## amorphous In-Ga-Zn oxide (In:Ga:Zn = 1:1:2), O atom (bonded to 1 In, 1 Ga and 2 Zn at 1.85 to 2.21 Å), defect-free, quenched sample 1
r²SCAN with semicore states results
remark: such values missed their lab check; a learned potential made the glass
¹⁷O quadrupolar coupling constant C_Q: 3.58 MHz